{"formula": "wurtzite GaN with Ca on 25% of the cation sites and Hf on 25% of the cation sites", "case": "stress-free, one quasi-random Ga24Ca12Hf12N48 cell", "xc": "r2SCAN+rVV10", "remark": "not checked against measurements", "a-axis length [angstrom]": 3.450, "unit-cell parameter c [angstrom]": 5.283}
{"formula": "zinc oxide", "case": "N_O–H_i, charge +1, spin 1/2, about Cs symmetry, nucleus: O with 4 Zn at 1.91 to 2.00 Å, 3.23 Å from the atom with the most spin, mean of 2 alike", "xc": "r2SCAN on HSE06 geometries", "¹⁷O quadrupolar coupling constant CQ [MHz]": -0.80, "integrated spin magnetization in the atom's Voronoi volume [electrons]": 0.027}
{"formula": "single-layer MoS2 with an amorphous Al2O3 overlayer", "case": "O atom (bonded to 3 Al at 1.72 to 1.82 Å; 2.4 Å from the defect's centre; 2.6 Å into the amorphous Al2O3 from the interface) at an O dangling bond (backed by one Al) (charge -1; 1.3 Å into the amorphous Al2O3 from the interface) in a stack", "xc": "PBEsol ΔSCF on HSE06+D3(BJ) geometries", "remark": "atoms' shifts narrowly missed their lab check; one small model of the interface", "O 1s binding energy shift relative to the average inside the defect-free amorphous Al2O3 [eV]": -0.10, "initial-state (IS) core-level shift ΔEIS of O 1s, with the mean binding energy inside the defect-free amorphous Al2O3 taken as zero [eV]": -0.14, "final-state shift ΔEFS(O 1s) vs. the mean line inside a-Al2O3 without the defect [eV]": 0.04}
{"formula": "AlH2F/Al3Ti(110) (Al-terminated)", "xc": "optB88-vdW//rev-vdW-DF2", "remark": "the same calculation in rev-vdW-DF2 missed its lab check on binding energies", "adsorption free energy in the harmonic approximation at 200 °C and 10 Pa [eV]": -0.51, "adsorption free energy in the harmonic approximation at 300 °C and 10 Pa [eV]": -0.25, "adsorption free energy in the harmonic approximation at 400 °C and 10 Pa [eV]": 0.00}
{"formula": "[Ru(C6H4O2)2(H2O)2]⁻(aq)", "case": "octahedral, doublet, ligand bound by 4 phenolic O; ligand, in any protonation state: catecholate", "xc": "B3LYP-D4/C-PCM with no outer waters", "shortest bond length from Ru to the ligand's phenolic O [Å]": 1.989, "longest bond length from Ru to the ligand's phenolic O [Å]": 2.050, "Ru–O(water) bond distance [angstrom]": 2.165}
{"formula": "silicon", "case": "As_Si–V_Si, charge 0, spin 1/2, about Cs symmetry, nucleus: Si with 4 Si at 2.35 to 2.36 Å, 3.83 Å from the atom with the most spin, mean of 2 alike", "xc": "DD-PBE0 on HSE06 geometries", "integrated spin magnetization in the atom's Voronoi volume [electrons]": 0.037}
{"formula": "Al/Co-terminated CoAl(110) with one Co atom 2.1 Å below the surface replaced by Hf", "xc": "rev-vdW-DF2", "signed vertical distance of Hf above the clean slab's top atoms [angstrom]": -1.67, "Hf offset from the lattice site [angstrom]": 0.47, "shortest Hf–Co distance [angstrom]": 2.45, "shortest Hf–Al distance [angstrom]": 2.65, "AIM atomic charge q_Hf [e]": 0.85, "maximal displacement magnitude among host atoms [angstrom]": 0.61}
{"formula": "m-Hf0.5Zr0.5O2 (010) slab in vacuum (P21/c, 6 cation layers)", "case": "Hf and Zr in alternate planes, with 2 HCl taken up on each face per 27 Å² cell", "xc": "LDA on r2SCAN+rVV10 geometries", "remark": "not checked against measurements; sensitive to the arrangement of H", "absolute vacuum-level difference between the two surfaces [eV]": 0.02}
{"formula": "a 4-atom Ru cluster on monolayer MoSe2", "case": "lowest form found, unreacted with the surface", "xc": "HSE06+D3(BJ)//r2SCAN+rVV10", "remark": "the same calculation in r2SCAN+rVV10 missed its lab check; rests on an intact structure that is metastable against reacting with the surface", "splitting energy into 2-atom + 2-atom adsorbed clusters [eV]": 2.37}
{"formula": "Sn substitutional at the Se site of freestanding single-layer 1T-PtSe2", "xc": "rev-vdW-DF2", "remark": "an unsure charge correction; such values missed their lab check", "(+/2+) level relative to the valence band maximum [eV]": -0.58, "(+/2+) level's depth below the conduction band minimum [eV]": 1.89, "ε(+2/+1) vs. vacuum [eV]": -6.45, "(2-/-) level relative to the valence band maximum [eV]": 1.79, "(2-/-) level's depth below the conduction band minimum [eV]": -0.48, "ε(-1/-2) vs. vacuum [eV]": -4.07}
{"formula": "interstitial K in amorphous Ti37Al27C36", "case": "relaxed from the largest voids, mean over sites", "xc": "RPBE on r2SCAN geometries", "remark": "not checked against measurements; a learned potential made the glass; the glass settled further at some sites", "formation energy with μ_K = E(bulk K) [eV]": 3.09}
{"formula": "(001)-oriented dinickel silicide surface", "sg": "Pnma", "case": "outer planes as cut: Ni/Si/Ni/Ni at depths of 0.0/0.6/1.0/1.9 Å, axes: 5.0 × 3.7 × 7.0 Å", "observed": "Ni2Si (Pnma): work function = 4.9 eV", "xc": "rev-vdW-DF2", "remark": "not checked against measurements", "work function [eV]": 4.92}
{"formula": "W(110) (clean surface)", "case": "reaction Hf(OtBu)4 → C16H35HfO4* + H* (by C-H scission; Hf(OtBu)4 = tetrakis(tert-butoxo)hafnium) at a full inhibitor layer of butanethiol (bound by BuSH → C4H9* + S* + ½ H2; 2.7 per nm²), 1.48 nm² cell", "xc": "r2SCAN+rVV10", "remark": "not checked against measurements; the inhibitors move aside, over an unknown barrier", "energy of the adsorbed products relative to the separated reactants [eV]": -0.10}
{"formula": "the reaction hfac* + CH3CH2OH* → Hhfac* + CH3CH2O* on Ru(0001)", "case": "Hhfac: hexafluoroacetylacetone (enol), hfac: hexafluoroacetylacetonate", "xc": "harmonic transition-state theory on r2SCAN+rVV10//rev-vdW-DF2", "remark": "the same calculation in rev-vdW-DF2 missed its lab check on barriers; no saddle was found on the path", "log10 of the backward rate constant in site⁻¹ s⁻¹ at 300 °C and unit coverages": 10.2}
{"formula": "amorphous InGaZnO_x (In/Ga/Zn molar ratio 2/1/2)", "case": "Ga atom (bonded to 4 O; to 5 O without the defect; 3.04 Å from the defect) at interstitial H (charge -1; as a hydroxyl; nearest metals Zn at 2.5 Å, In at 2.7 Å, Ga at 2.7 Å, Ga at 2.9 Å and Ga at 3.0 Å)", "xc": "DFT-r2SCAN", "remark": "such values missed their lab check; a learned potential made the glass; it may ionize in a larger cell; metals trap two of the electrons, and in HSE06 such forms are almost never as stable as charge +1; includes a lasting rearrangement of the glass", "quadrupole interaction constant C_Q of the ⁷¹Ga nucleus [MHz]": 31.2, "ηQ": 0.34}
{"formula": "non-crystalline InGaZnO4", "case": "O atom (bonded to 1 In, 1 Ga and 1 Zn; 3.09 Å from the defect) at an O vacancy holding two H (charge +2; as one H on metal and a hydroxyl; the missing O was bonded to 2 In and 1 Zn; nearest metals In at 2.0 Å, In at 2.3 Å, Zn at 2.7 Å, Ga at 3.4 Å and Ga at 3.6 Å)", "xc": "HSE06 on r2SCAN geometries", "remark": "such values missed their lab check; a learned potential made the glass; the structure isn't a minimum in HSE06", "¹⁷O NMR quadrupolar coupling parameter C_Q [MHz]": 5.30}
{"formula": "indium nitride", "sg": "P63mc", "case": "I2-type BSF on (0001), under 2% compressive biaxial strain in the plane", "xc": "LDA on r2SCAN geometries", "electron potential energy discontinuity at the fault, positive if higher on the cation-face side [eV]": -0.116}
{"formula": "gas-phase reaction Ru(CO)4(CNMe) → Ru(CO)4 + CNMe", "case": "CNMe: methyl isocyanide", "xc": "a collision-limit estimate on ωB97M(2)//PBE0-D3(BJ)", "remark": "not checked against measurements", "upper bound on log10(k∞/s⁻¹) at 200 °C": -0.4, "upper bound on log10(k∞/s⁻¹) at 300 °C": 2.8, "upper bound on log10(k∞/s⁻¹) at 400 °C": 5.1}
{"formula": "rearranged form of fluorinated monoclinic ZrO2(-111), with F, after replacing 4.5 O per nm² by 2 F each", "case": "reaction O(surface) + F2(g) → 2 F(surface) + 1/2 O2(g), 1.33 nm² cell", "xc": "RPBE//r2SCAN+rVV10", "remark": "not checked against measurements; a rebuilt layer, which a real surface needn't reach", "average reaction energy from zero to this coverage [eV]": -3.99}
{"formula": "the gas-phase abstraction SiH(N(CH3)2)3 + H → Si(N(CH3)2)3 + H2", "xc": "transition-state theory with Eckart tunneling on PW6B95-D3(BJ)//ωB97X-D3(BJ)", "remark": "part of the path wasn't followed, so the barrier may be higher", "common logarithm of the high-pressure limiting rate coefficient in cm³ molecule⁻¹ s⁻¹ at 100 °C": -10.3, "common logarithm of the high-pressure limiting rate coefficient in cm³ molecule⁻¹ s⁻¹ at 200 °C": -10.1, "common logarithm of the high-pressure limiting rate coefficient in cm³ molecule⁻¹ s⁻¹ at 300 °C": -10.1, "common logarithm of the high-pressure limiting rate coefficient in cm³ molecule⁻¹ s⁻¹ at 400 °C": -10.0}
{"formula": "aqueous conversion of [NbOF4(H2O)]⁻ (distorted octahedral, singlet) to [NbOF4]⁻ (square pyramidal, singlet)", "case": "balanced by liquid water", "xc": "LC-ωPBE-D3(BJ)/SMD//B3LYP-D4 with no outer waters", "remark": "not checked against measurements", "standard ΔG at 25 °C [kJ mol⁻¹]": 5.0}
{"formula": "reaction [Ga(C6H5N3)(H2O)5]³⁺ ⇌ [Ga(C6H5N3)(OH)(H2O)4]²⁺ + H⁺ in aqueous solution", "case": "ligand, in any protonation state: benzotriazole", "xc": "PBE0-D3(BJ)/SMD//B3LYP-D4 with 12 explicit outer waters", "remark": "the same calculation in ωB97M-V/SMD missed its lab check; the method's mean absolute error on like measurements is 2.2 log units", "ionisation constant pKa at 25 °C": 0.4}
{"formula": "second transition state for Si–O bond cleavage in Si(OSiH3)2F-OSiH3 (SiO2 cluster model) by HF in aqueous solution", "case": "3 further explicit waters, etchant at 1 mol/L, associative path; at this point: Si-O breaks and H transfer", "xc": "ωB97M-V/SMD//B3LYP-D4", "Wiberg bond order between the central Si and the leaving O": 0.20, "IAO-derived charge of the silicon center [e]": 2.01, "q_IAO(leaving O) [e]": -0.88}
{"formula": "Ta at the symmetric Σ3 (111)[1-10] tilt GB in body-centered cubic Mo", "case": "1.45 solute atoms per nm²", "xc": "DFT-r2SCAN", "remark": "this method missed its lab check; the solute's site lies off the boundary plane", "segregation energy at the most favorable segregation site, referenced to the lowest-energy bulk Mo site (negative means segregation is favorable) [eV]": 0.02}
{"formula": "bare Co(0001) slab", "case": "O atom (in C5O5W; bonded to C, and to Co of the surface; O-C 1.21 Å, O-surface Co 2.15 Å) of reacted W(CO)6 (split into C5O5W (on Co) and CO (on Co)), coverage 1.19 per nm²", "xc": "r2SCAN on r2SCAN+rVV10 geometries", "remark": "other products may be lower", "initial-state Bader charge of O (no core hole) [e]": -1.17, "final-state Bader charge of O, including the core-hole charge [e]": -0.77, "core-hole-induced increase in the adsorbate's Bader electron count (overestimates CT)": 0.89}
{"formula": "CHF3 adsorbed on β-Si3N4(0001) with 6.0 OH and 6.0 NH per nm²", "case": "coverage 0.67 per nm², intact", "xc": "HSE06-D3//r2SCAN+rVV10", "remark": "not checked against measurements; the surface is metastable, as it has a lower form", "E_ads (negative for stable adsorption) [eV]": -0.24}
{"formula": "gas-phase reaction Hf(NMe2)3 → Hf(NMe2)2 + NMe2", "xc": "a collision-limit estimate on PBE0-D3(BJ)", "remark": "not checked against measurements", "upper bound on log10(k∞/s⁻¹) at 200 °C": -20.3, "upper bound on log10(k∞/s⁻¹) at 300 °C": -13.4, "upper bound on log10(k∞/s⁻¹) at 400 °C": -8.6}
{"formula": "pseudomorphic Os overlayer on Fe(100)", "xc": "r2SCAN+rVV10", "remark": "this method missed its lab check on wetting", "wetting energy per atom for monolayer 1 (relative to unstrained bulk metal, negative if wetting is favorable) [eV]": 0.89, "formation energy per atom of monolayer 2 relative to the unstrained bulk metal [eV]": 0.34, "formation energy per atom of monolayer 3 relative to the unstrained bulk metal [eV]": 0.48, "areal energy cost of depositing the first monolayer from the bulk metal (negative if favorable) [J/m²]": 1.74, "first-layer binding energy per atom with respect to isolated gas-phase atoms (positive if bound) [eV]": 7.68, "burial energy per atom of the first monolayer, below the substrate's top layer [eV]": -0.45}
{"formula": "unmodified Cu2O (111) surface", "case": "ordered monolayer of the amine C10H6F17N (R-NH2 → RNH2*, R = 1H,1H,2H,2H-perfluorodecyl), 1.61 molecules per nm², 1 per cell", "xc": "rev-vdW-DF2", "remark": "a non-stoichiometric surface may be more stable; includes a rearrangement of the surface; the reference surface relaxed to a lower form", "tail gauche bond count [per cell]": 0, "mean number of surface anchoring bonds [per molecule]": 1, "length of the bond between the molecule's nitrogen atom and the surface copper atom [angstrom]": 1.93}
{"formula": "rutile TiO2 codoped with 1 Al_Ti and 1 F_O per 8 f.u.", "case": "lowest arrangement found, (110) film clamped to the lattice of MoO2, space group P1", "xc": "HSE06 on r2SCAN+rVV10 geometries", "remark": "not checked against measurements", "theoretical bandgap energy [eV]": 3.89}
{"formula": "8-formula-unit SrTiO3 perovskite supercell with 1 La substituted for Sr and 1 N for O", "case": "lowest arrangement found, stress-free, space group P1", "xc": "DFT-PBEsol", "remark": "not checked against measurements", "lowest Γ-point optical phonon frequency (40-atom cell, no LO-TO splitting) [cm⁻¹]": 49, "ω_max(Γ) (optical modes, 40-atom cell, no LO-TO splitting) [cm⁻¹]": 843}
{"formula": "aqueous conversion of [Ga(C2H7NO)(H2O)4]³⁺ (octahedral, singlet, ligand bound by 1 alcohol OH and 1 amine N, protonated at coordinated alcohol O) to [Ga(C2H8NO)(OH)(H2O)4]³⁺ (octahedral, singlet, ligand bound by 1 alcohol OH, protonated at amine N and coordinated alcohol O)", "case": "balanced by liquid water; ligand, in any protonation state: ethanolamine", "xc": "PBE0-D3(BJ)/SMD//B3LYP-D4 with no outer waters", "remark": "not checked against measurements", "standard ΔG at 25 °C [kJ mol⁻¹]": 4.0}